First-principles data

Compound & Symmetry & System & Method & Remark & Highest zone-center phonon frequency [cm-1] \\
\hline
barium hexafluorogermanate & R-3m & ε$_{biax}$ = +2.4% in the (0001) plane, all other strains zero & PBE & without LO-TO splitting & 581 \\